AuRuNb6 (Pm-3) | r²SCAN | mean Nb Bader volume 15.7 Å^3 | mean Ru Bader volume 21.7 Å^3 | mean Au Bader volume 22.8 Å^3
Y2OS (P4/nmm) | r²SCAN | mean Y Bader volume 18.4 Å^3 | mean O Bader volume 15.0 Å^3 | mean S Bader volume 30.5 Å^3
Ba2RhPt3Ge4 (P-4m2) | r²SCAN | mean Ba Bader volume 23.6 Å^3 | mean Rh Bader volume 20.3 Å^3 | mean Pt Bader volume 24.1 Å^3 | mean Ge Bader volume 16.9 Å^3
Au2IrCoLa8 (P2/m) | r²SCAN | mean La Bader volume 29.3 Å^3 | mean Co Bader volume 28.4 Å^3 | mean Ir Bader volume 36.5 Å^3 | mean Au Bader volume 40.7 Å^3
FeRaAtO6 (P312) | r2SCAN+U | mean Ra Bader volume 30.3 Å^3 | mean Fe Bader volume 7.8 Å^3 | mean At Bader volume 11.6 Å^3 | mean O Bader volume 16.5 Å^3
YbAuSb (P63mc) | r²SCAN | mean Yb Bader volume 16.9 Å^3 | mean Au Bader volume 26.6 Å^3 | mean Sb Bader volume 28.8 Å^3
PtBi12Cl12 (P1) | r2SCAN+rVV10 | mean Bi Bader volume 30.4 Å^3 | mean Pt Bader volume 24.8 Å^3 | mean Cl Bader volume 30.4 Å^3
In3Ni8Ca (R3m) | r²SCAN | mean Ca Bader volume 11.4 Å^3 | mean Ni Bader volume 13.2 Å^3 | mean In Bader volume 16.7 Å^3
Ga5ZnCa6 (Cmmm) | r²SCAN | mean Ca Bader volume 14.9 Å^3 | mean Zn Bader volume 30.8 Å^3 | mean Ga Bader volume 34.2 Å^3
ordered La2Se2.5S0.5 (Immm) | r2SCAN+rVV10 | mean La Bader volume 22.4 Å^3 | mean Se Bader volume 37.8 Å^3 | mean S Bader volume 32.4 Å^3
Cr4SiSe8 (F-43m) | r²SCAN | mean Cr Bader volume 10.8 Å^3 | mean Si Bader volume 10.6 Å^3 | mean Se Bader volume 28.6 Å^3
C15H24Cl2FeN24O8 (R3) | r2SCAN+rVV10 | mean Fe Bader volume 8.1 Å^3 | mean C Bader volume 8.3 Å^3 | mean O Bader volume 18.2 Å^3 | mean N Bader volume 11.3 Å^3 | mean H Bader volume 5.6 Å^3 | mean Cl Bader volume 5.5 Å^3